DFT results

formula & space group & system & functional & mean electron mass [m_e] \\
\hline
O$_6$TeW & Cmmm, orthorhombic & - & GGA-PBEsol & 0.39 \\
MgO$_4$Sn$_3$ & P4mm, tetragonal & at 2 GPa & rev-vdW-DF2 & 0.40 \\
monoclinic benzene (C6H6) & P21/c & +3% biaxial strain in the (001) plane, other dimensions held & r2SCAN+D3(BJ)-ATM & 1.54 \\
Cs$_2$HgSe$_2$ & C2/m, monoclinic & - & HSE & 0.38 \\